Computed values

Q: What does DFT-LDA give for B7N6Sb (space group R3m) (remark: doubtful: it includes the strain energy of another functional's geometry)?
A: The E_form is -0.95 eV per atom.